Within HSE06, interstitial hydrogen near the 4H-SiC(11-20)/SiO2 interface (6.8 Å into the 4H-SiC from interface 1, bonded to 1 C + 1 Si at charge +1, bonded to 4 Si at charge -1) (remark: one site in one model; a metastable level; its depth differs with its charge; this method missed its lab check) is found to have a transition level above valence band of 4H-SiC (0/-1) of 1.24 eV, a transition level below conduction band of 4H-SiC (0/-1) of 1.90 eV, a transition level above valence band of amorphous SiO2 (0/-1) of 3.62 eV and a transition level below conduction band of amorphous SiO2 (0/-1) of 3.86 eV.